At the r2SCAN molecular dynamics level, the recoil ejection of MoO from the surface of MoS2 monolayer with S partially exchanged for O (0.7 × 10¹⁴ cm⁻²) (kick along the outward normal to the group MoO as a whole with ligands that it shared with its neighbours, which has 5 Mo-S and 2 O-Mo bonds to the surface and whose Mo lies 1.63 Å below the highest atom, 1.40 nm² cell at 0 K, one trajectory after a recoil of 19.47 eV) shows a kinetic energy of the MoO along the normal (at 9.29 fs) of 15.59 eV, a kinetic energy of the MoO along the normal (at 20.53 fs) of 8.74 eV, a kinetic energy of the MoO along the normal (at 34.41 fs) of 6.36 eV, a kinetic energy of the MoO along the normal (at 49.85 fs) of 6.22 eV, a kinetic energy of the MoO along the normal (at 65.53 fs) of 5.95 eV and a kinetic energy of the MoO along the normal (at 81.44 fs) of 5.31 eV.